DFT results

ReO3-type aluminium trifluoride, Vac_Al⁰, 32-atom cell, Al-rich by DFT-LDA (remark: doubtful: it includes the strain energy of another functional's geometry) -> energy of formation 18.6 eV
Sc₂AlN₃ [P-3m1, #164], (10-10) slab, 8.1 Å film by PET-MAD-S 1.6 (machine-learned potential) -> γ_surf 3.5 J/m2
LaIrGe₃ [I4mm, #107] by r²SCAN (remark: doubtful: it includes the strain energy of another functional's geometry) -> formation energy -0.8 eV per atom
BiSbSeTe2 [Cm] by GGA-PBE -> shortest nearest-neighbor distance 2.785 Å
Ge₃Bi₃SbAs₂Se₁₂, two-dimensional structure by r²SCAN+rVV10 (remark: doubtful) -> CBM depth below vacuum 4.7 eV
Ti₂C (dititanium carbide) [Fd-3m, #227] by GGA-PBEsol (remark: doubtful: it includes the strain energy of another functional's geometry) -> formation energy -0.7 eV per atom
RbCuTe [P4/nmm, #129] by r²SCAN -> computed minimum direct band gap 0.859 eV
Hf₂PS₂Cl [Pm, #6], two-dimensional structure, 1 layer by HSE06@PBE (remark: doubtful) -> E_vac − E_VBM 5.8 eV
SnS₂ (stannic sulfide) [I-42d, #122], (110) slab, 8.7 Å film by PBE0@PBE -> computed minimum direct band gap 3.356 eV; vs experimental value: bulk SnS2 (CdI2 type (C6), P-3m1): smallest direct gap = 2.88 eV (direct transition, optical absorption)
2H-tungsten(IV) selenide [P6₃/mmc, #194], Vac_Se⁰, 24-atom cell, W-rich by optB88-vdW (remark: doubtful: it includes the strain energy of another functional's geometry) -> energy of formation 2.0 eV
In₂AlP₃ [P-3m1, #164] by CHGNet 0.3.0 (machine-learned potential) -> mean atomic volume 20 Å³ per atom
SnSi4C5 [Cm], neutral Cu interstitial, 30-atom cell, from the pure elements by GGA-PBE (remark: doubtful: it includes the strain energy of another functional's geometry) -> energy of formation 5.3 eV